formula; space group; theory; computed band-gap energy [eV]
SnPbLa2O6; R-3, rhombohedral; GW (G0W0 from PBEsol); 3.49